DFT results

boundary diffusion of B in fcc Ir along the Σ11 (113)[1-10] symmetric tilt boundary; DFT (r2SCAN) (remark: this method missed its lab check); segregation energy from its most stable site in bulk Ir (negative if bound) -1.12 eV